Computed values

r²SCAN run on GdScO₃ (gadolinium scandate) (No. 62) finished: calculated density = 6.64 g/cc, energy relative to competing phases = -6 meV per atom, atomization energy per atom = 7.11 eV/atom; vs expt.: density 6.638 g/cm³ (perovskite, from unit-cell volume)
r²SCAN run on NiV₃S₆ (No. 12) finished: calculated density = 4.01 g/cc, energy relative to competing phases = 42 meV per atom, atomization energy per atom = 4.64 eV/atom, Fermi-level density of states = 0.35 per eV per atom